Calculated properties

We ran GGA-PBEsol on monoclinic HgCd2Se3 (Cc) (under biaxial strain of -1.5% in the (001) plane) (remark: without LO-TO splitting) and found that its highest-frequency Γ mode without LO–TO splitting is 194 cm-1. When orthorhombic PtIrNiNb (Pmmm) is calculated with AM05 (remark: without LO-TO splitting), the highest-frequency Γ mode without LO–TO splitting is 198 cm-1. When Zr3In3Al2 (P-62m) is calculated with SevenNet-l3i5 (machine-learned potential) (remark: doubtful: it relaxed to a cell whose proportions differ from the given one's by over 8%; without LO-TO splitting), the highest-frequency Γ mode without LO–TO splitting is 288 cm-1. When NaAgHgSiSeTe3 (P1) is calculated with PET-OMAD-S (machine-learned potential) (remark: without LO-TO splitting), the highest-frequency Γ mode without LO–TO splitting is 400 cm-1. When In2AlP2Sb (P-3m1) is calculated with GGA-PBEsol (remark: without LO-TO splitting), the highest-frequency Γ mode without LO–TO splitting is 275 cm-1. We ran GGA-PBEsol on rhombohedral ordered Ba0.5Ca0.5S (R-3m) (remark: without LO-TO splitting) and found that its highest-frequency Γ mode without LO–TO splitting is 244 cm-1. When InSbS3 (Cmc21) (+1.2% uniaxial strain along [010]) is calculated with PET-OMat-S+D3(BJ) (machine-learned potential) (remark: without LO-TO splitting), the highest-frequency Γ mode without LO–TO splitting is 315 cm-1. We ran r²SCAN on trigonal Sc2S2Te (P-3m1) (remark: without LO-TO splitting) and found that its highest-frequency Γ mode without LO–TO splitting is 312 cm-1. We ran r²SCAN+D3(BJ) on triclinic HHgCl3 (P-1) (pressure: 1.5 GPa) (remark: without LO-TO splitting) and found that its highest-frequency Γ mode without LO–TO splitting is 2604 cm-1. We ran PET-OMAD-S (machine-learned potential) on orthorhombic ordered ScSi0.5Ge0.5 (Amm2) ([010]–[001] shear strain: +2.25%) (remark: without LO-TO splitting) and found that its highest-frequency Γ mode without LO–TO splitting is 340 cm-1. We ran r²SCAN+D3(BJ)-ATM on tetragonal ordered Sr0.5Ca0.5O (I4_1/amd) (remark: without LO-TO splitting) and found that its highest-frequency Γ mode without LO–TO splitting is 361 cm-1. We ran SevenNet-0 (machine-learned potential) on Bi6WO12 (R-3) (remark: without LO-TO splitting) and found that its highest-frequency Γ mode without LO–TO splitting is 737 cm-1. When GeGaSbSe (P3m1) is calculated with rev-vdW-DF2 (remark: without LO-TO splitting), the highest-frequency Γ mode without LO–TO splitting is 278 cm-1. We ran r²SCAN on cubic RuNbAs (F-43m) (remark: without LO-TO splitting) and found that its highest-frequency Γ mode without LO–TO splitting is 244 cm-1. We ran GGA-PBEsol on orthorhombic Al3PtNb2 (Cmmm) (+2% equibiaxial strain in (001), other strain components zero) (remark: without LO-TO splitting) and found that its highest-frequency Γ mode without LO–TO splitting is 324 cm-1. We ran MACE-MPA-0 (machine-learned potential) on tetragonal ordered GeS0.4Se0.6 (I4/mmm) (remark: without LO-TO splitting) and found that its highest-frequency Γ mode without LO–TO splitting is 219 cm-1.